Calculations on Pd on Ga's site in wurtzite GaN in P63mc (charge 0, spin 3/2, about C3v symmetry, nucleus: Ga with 4 N at 1.93 to 1.95 Å, 3.21 Å from the atom with the most spin, mean of 6 alike) with r²SCAN on HSE06 geometries yield a ⁶⁹Ga quadrupolar coupling constant CQ of -4.41 MHz and a spin density integrated over the atom's Voronoi cell of 0.005 electrons.
With r²SCAN on HSE06 geometries, we obtain for Si_Ga-Li_Ga in β-gallium(III) oxide in No. 12 (charge +1, spin 1, on the Ga site with 4 O at a mean 1.84 Å and the Ga site with 4 O at a mean 1.84 Å, about C1 symmetry, nucleus: Ga with 4 O at 1.82 to 1.90 Å, 3.52 Å from the atom with the most spin) a ⁶⁹Ga quadrupolar coupling constant CQ of -22.5 MHz and a spin density integrated over the atom's Voronoi cell of -0.007 electrons.
With DD-PBE0 on HSE06 geometries, we obtain for Mg_Al-Ga_Al in θ-aluminum oxide in No. 12 (charge 0, spin 1/2, on the Al site with 4 O at a mean 1.77 Å and the Al site with 6 O at a mean 1.93 Å, about C1 symmetry, nucleus: Ga with 4 O at 1.82 to 1.84 Å, part of the defect, 4.23 Å from the atom with the most spin) (remark: HSE06, which gave the structure, may spread the hole too far) a ⁶⁹Ga quadrupolar coupling constant CQ of 17.2 MHz and a spin density integrated over the atom's Voronoi cell of 0.000 electrons.